Computed values

Formula, Symmetry, System, Functional, Remark, Result
Fe7Pd, "I4/mmm, no. 139", -, r2SCAN, -, net magnetic moment 2.48 μB/atom
B20 PtAl, -, -, r2SCAN+rVV10, -, volume 14.4 Å³/atom
Ti2NiLi5, I4/mmm, -, r2SCAN, -, volume 15.2 Å³/atom
CdGa4Sb4Se, "R3m, no. 160", -0.8% (0001) biaxial strain, N12, -, volume 28.3 Å³/atom
Nb2W2S7Se, "P3m1, no. 156", -, LDA, -, density of states within about 0.4 eV of the Fermi level 0.379 states/eV per atom
Fe6Co2MnNi, "P4mm, no. 99", -, mBEEF, doubtful: it includes the strain energy of another functional's geometry, formation energy -0.06 eV/atom
La2Si2O7, C2/m, -, vdW-DF-cx, -, mean electron effective mass 0.67 m_e
CdHgS2, R3m, +1.5% biaxial strain in the (10-10) plane, TPSS, -, calculated band gap 0.22 eV